According to MS1, a (0001) film of Ir4Co (about 11 Å thick ({111} on the underlying cubic axes)) has a WF of 5.6 eV.